First-principles data

Compound, Symmetry, System, Theory, Remark, Result
"organosilicate glass (SiCOH) in porous form (methyl:Si = 2:3, cell formula Si27C18O45H54)", -, "one Xe atom, at one cell's lowest site, centred 2.95 Å from the nearest atom of the undisturbed glass, closest contact Xe to H 3.23 Å", r2SCAN+rVV10, not checked against measurements; the glass is a bond-switching model, "solution energy (relative to the free gas, negative if bound) -0.30 eV; zero-point correction to the dissolution energy 0.01 eV"
densified amorphous SiO2, -, "one Ar atom, at one cell's lowest site, centred 2.76 Å from the nearest atom of the undisturbed glass, closest contact Ar to O 2.88 Å", PBE0-D3(BJ) on r2SCAN+rVV10 geometries, not checked against measurements; the glass is a bond-switching model, "solution energy (relative to the free gas, negative if bound) 0.13 eV"
Ta4N3, I4/mmm, "W on Ta's site, an ordered alloy, the lowest of the inequivalent sites", optB86b-vdW on r2SCAN geometries, not checked against measurements, solution energy of W relative to bulk W and bulk Ta 1.36 eV
Mo_i in amorphous Ta50Si20N30, -, "relaxed from the largest voids, mean over sites", RPBE on r2SCAN geometries, not checked against measurements; a learned potential made the glass; the glass settled further at some sites, dissolution energy relative to bulk Mo 0.19 eV
TiAl3 (titanium trialuminide), I4/mmm, "Cu_Ti center, rich limits set by the pure elements or spontaneous vacancies, ignoring other compounds", r2SCAN meta-GGA, not checked against measurements, "solution energy of Cu under Ti-rich conditions, relative to bulk Cu 2.15 eV; solution energy of Cu under Al-rich conditions, relative to bulk Cu 0.42 eV"
K_i in amorphous WO3, -, "charge +1, Fermi level at mid-gap, mean over cells' lowest sites", HSE06 on r2SCAN geometries, not checked against measurements; a learned potential made the glass, solution energy (atomic K reference) -6.04 eV
Mo2N, I41/amd, "Cu on Mo's site, rich limits set by the pure elements or spontaneous vacancies, ignoring other compounds", r2SCAN meta-GGA, "not checked against measurements; the host's order may not be its lowest; the perfect host can distort, which makes this less sure; may not be converged with the cell's size", "solution energy of Cu under Mo-rich conditions, relative to bulk Cu 0.17 eV; solution energy of Cu under N-rich conditions, relative to bulk Cu 0.14 eV"
Ru2Al3, I4/mmm, "F bound to the Ru vacancy, F next to 5 Al, including the vacancy's formation, F taken from F2 gas, removed Ru referred to the pure element", RPBE on rescaled r2SCAN geometries, not checked against measurements, solution energy without ZPE correction -0.52 eV; E_sol incl. r2SCAN ZPE -0.51 eV
NiSi (nickel monosilicide), Pnma, Na_i center, PBEsol on r2SCAN geometries, not checked against measurements; it pushes an atom of Ni off its site, "dissolution energy of Na, referenced to bulk Na 4.21 eV"
an extra In atom in amorphous SiOCN with 11% H, -, "charge 0, mean over cells' lowest sites", PBEsol on r2SCAN geometries, not checked against measurements; the glass is a bond-switching model, dissolution energy relative to bulk In 1.81 eV; solution energy (atomic In reference) -0.92 eV
single Al impurity atom in densified SiO2 glass, -, "charge 0, mean over cells' lowest sites", PBEsol on r2SCAN geometries, not checked against measurements; the glass is a bond-switching model, dissolution energy relative to bulk Al 1.92 eV; solution energy (atomic Al reference) -1.88 eV
amorphous organosilicate dielectric (SiCOH) with a CH2 bridge fraction of 0.25 (model composition Si32C16O48H32), -, "one Xe atom, at one cell's lowest site, centred 2.97 Å from the nearest atom of the undisturbed glass, closest contact Xe to H 3.07 Å", r2SCAN+rVV10, not checked against measurements; the glass is a bond-switching model, "solution energy (relative to the free gas, negative if bound) -0.33 eV; zero-point correction to the dissolution energy 0.01 eV"
HfN (hafnium(III) nitride), Fm-3m, "Ni_N center, rich limits set by the pure elements or spontaneous vacancies, ignoring other compounds", r2SCAN meta-GGA, not checked against measurements, "solution energy of Ni under Hf-rich conditions, relative to bulk Ni 1.48 eV; solution energy of Ni under N-rich conditions, relative to bulk Ni 2.36 eV"
interstitial Ga atom in porous organosilicate glass (SiCOH) with two methyls per three Si atoms, -, "charge 0, mean over cells' lowest sites", HSE06 on r2SCAN geometries, not checked against measurements; the glass is a bond-switching model, solution energy (atomic Ga reference) -0.23 eV
Ti2N (dititanium nitride), P42/mnm, "C bound to the Ti vacancy, C next to 6 Ti and 1 N, including the vacancy's formation, C taken from diamond, removed Ti referred to the pure element", PBEsol on rescaled r2SCAN geometries, not checked against measurements, solution energy without ZPE correction 3.42 eV
WN (tungsten mononitride), Pm-3m, Zn_i center, PBEsol on r2SCAN geometries, not checked against measurements, "dissolution energy of Zn, referenced to bulk Zn 1.61 eV"
La_i in amorphous Si2N2O, -, "charge +2, Fermi level at mid-gap, mean over cells' lowest sites", r2SCAN+rVV10 on r2SCAN geometries, not checked against measurements; a learned potential made the glass; charge or spin leaves the guest in some cells; the guest binds to a flaw of the glass in some cells; the glass settled further in some cells, dissolution energy relative to bulk La -1.11 eV; solution energy (atomic La reference) -5.32 eV
TiAlN2, I41/amd, "Ru_Al center, an ordered alloy", RPBE on r2SCAN geometries, not checked against measurements, solution energy of Ru relative to bulk Ru and bulk Al 2.99 eV
amorphous SiO2 with one OH group to six Si (modelled as Si36O75H6), -, "one CO2 molecule, at one cell's lowest site, centred 3.02 Å from the nearest atom of the undisturbed glass, closest contact O to O 2.99 Å", r2SCAN on r2SCAN+rVV10 geometries, not checked against measurements; the glass is a bond-switching model, "solution energy (relative to the free gas, negative if bound) -0.23 eV"
one Sb interstitial in FSG (SiOF) with 7% F, -, "charge +1, Fermi level at mid-gap, mean over cells' lowest sites", r2SCAN meta-GGA, not checked against measurements; the glass is a bond-switching model, dissolution energy relative to bulk Sb 3.13 eV; solution energy (atomic Sb reference) 0.59 eV
Al (aluminium), Fm-3m, "B–vacancy complex, B next to 5 Al, including the vacancy's formation, B taken from α-rhombohedral B", r2SCAN+rVV10 on rescaled r2SCAN geometries, not checked against measurements, solution energy without ZPE correction 2.17 eV
TiSi2 (titanium disilicide), Fddd, "S_i center, most stable site, S takes a site of Si and pushes that atom out, S next to 5 Ti and 4 Si, host Si displaced off the lattice sites, S taken from H2S with release of H2", RPBE on rescaled r2SCAN geometries, not checked against measurements, solution energy without ZPE correction 2.79 eV; E_sol incl. r2SCAN ZPE 2.71 eV
Ir (iridium), Fm-3m, "B_i center, most stable site, B next to 6 Ir, B taken from B2H6 with release of H2", r2SCAN meta-GGA, this method missed its lab check on heats of solution, solution energy without ZPE correction 1.06 eV; E_sol (with ZPE) 0.75 eV
borophosphosilicate glass with three B and two P to 14 Si (modelled as Si28B6P4O75), -, "one NH3 molecule, at one cell's lowest site, centred 2.18 Å from the nearest atom of the undisturbed glass, closest contact N to B 1.67 Å", rev-vdW-DF2 on r2SCAN+rVV10 geometries, not checked against measurements; the glass is a bond-switching model, "solution energy (relative to the free gas, negative if bound) -0.99 eV"